First-principles data

With r²SCAN + spin-orbit coupling, we obtain for holes in the valence band of spinel Y2ZnS4 (remark: The undoped crystal's own electrons and holes change the coefficient by 10 μV/K or more up to 10¹⁸ per cm³ at 900 K, and the second set's often at heavier doping and lower temperature too. Those values hang on the gap, and on giving electrons and holes the same relaxation time. r2SCAN usually makes a gap too narrow. HSE06 gives these bands a gap of 1.61 eV) a thermopower at 900 K for a doping level of 1e+18 cm⁻³ of 677 uV/K, a thermopower at 900 K for a doping level of 1e+19 cm⁻³ of 535 uV/K, a thermopower at 900 K for a doping level of 1e+20 cm⁻³ of 339 uV/K and a thermopower at 900 K for a doping level of 1e+21 cm⁻³ of 158 uV/K.
With r²SCAN+U, we obtain for Fe2 In1 O6 Sn1 [P1] (at 300 K) a frequency at which the normalised accumulated lattice thermal conductivity for 100 nm crystallites reaches 50% of 83 cm⁻¹ and a frequency at which the normalised accumulated lattice thermal conductivity for 100 nm crystallites reaches 90% of 214 cm⁻¹.
Calculations on F4 K2 Pd1 [C2/m] with r2SCAN yield a maximum polar-mode LO frequency ω_LO of 565 cm⁻¹.
With r2SCAN, we obtain for Co1 Pt7 [Fm-3m] a Co-projected mean phonon frequency of 160 cm⁻¹ and a Pt-projected mean phonon frequency of 121 cm⁻¹.